DFT results

C6H8Br2O2S [P-1] was studied in HSE06 hybrid DFT, where its calculated min. direct gap equals 4.33 eV and its calculated E<sub>g</sub>^SOC equals 4.31 eV.

Within r2SCAN meta-GGA, LiAl(PO<sub>4</sub>)F [P-1] is found to have a V/N of 9.9 Å³/atom.

C<sub>2</sub>H<sub>8</sub>N<sub>4</sub>O<sub>4</sub>S<sub>2</sub> [P-1] was studied in r²SCAN+rVV10, where its energy separation between the two highest valence bands equals 0.24 eV.

Ta<sub>5</sub>Nb<sub>6</sub>Sb [Immm] was studied in r2SCAN meta-GGA, where its DOS(E<sub>F</sub>) equals 1.15 per eV per atom.

Ca<sub>5</sub>MgPd<sub>6</sub> [Immm] was studied in r2SCAN meta-GGA, where its volume-normalised absorption cross-section of a small spherical particle in water over 400–700 nm equals 38 μm²/μm³ and its volume-normalised absorption cross-section of a small spherical particle in water over 700–1350 nm equals 4.1 μm²/μm³.

LiGeVTe<sub>3</sub> [P2<sub>1</sub>/m] was studied in r²SCAN+rVV10 shifted to the HSE06 gap, where its calculated onset energy in excess of the band gap E<sub>g</sub> equals 0.08 eV, its E<sub>onset</sub> (direct absorption, α = 10/μm) equals 1.47 eV, its direct contribution to the absorption coefficient at 589 nm equals 35 per μm and its ideal solar cell efficiency η (thickness L = 0.5 μm, direct absorption) equals 14.1 %.

GaVO<sub>4</sub> (gallium vanadate) [Cmcm] was studied in r²SCAN+SOC, where its spin splitting of the valence band equals 0.00 meV, its linear spin-splitting coefficient for holes equals 0.00 eV Å, its conduction-band spin splitting Δ<sub>c</sub> equals 0.00 meV and its spin-splitting coefficient α for conduction electrons equals 0.00 eV Å.

Sr2ZrIrO6 (strontium zirconium iridium oxide) [Fm-3m] was studied in HSE06 hybrid DFT, where its calculated single-spin-channel band gap equals 3.89 eV.

C<sub>14</sub>H<sub>14</sub>Cl<sub>2</sub>N<sub>4</sub>Zn [P2<sub>1</sub>] was studied in r²SCAN+rVV10, where its single-crystal elastic constant C11 equals 17.8 GPa, its single-crystal elastic constant C12 equals 9.8 GPa, its single-crystal elastic constant C13 equals 12.0 GPa, its single-crystal elastic constant C22 equals 22.5 GPa, its single-crystal elastic constant C23 equals 10.9 GPa and its single-crystal elastic constant C33 equals 29.2 GPa.

Within r²SCAN+rVV10, Cs2RbPaSe4 [P2/m] is found to have a closest Pa–Se contact distance of 2.68 Å, a closest Rb–Se contact distance of 3.32 Å and a closest Cs–Se contact distance of 3.46 Å.

Cr2F7 [Imma] was studied in r²SCAN+U, where its single-crystal elastic constant C44 equals 27.6 GPa, its single-crystal elastic constant C55 equals 25.1 GPa and its single-crystal elastic constant C66 equals 46.3 GPa.

RbLiSm2S4 [Cmcm] was studied in HSE06 hybrid DFT (remark: 4f levels left out), where its calculated E<sub>gap</sub> equals 2.67 eV.